Simulation summary

We ran HSE06 on rhombohedral MoBiF6 (R-3, rhombohedral) and found that its calculated band gap is 3.48 eV.